According to r2SCAN with HSE06 band edges, Ga-site C in Al3GaP4 (space group #215) (chemically ordered alloy) (remark: this method missed its lab check) has a highest stable charge state of 1 e and a lower limit of the stable charge states of -1 e.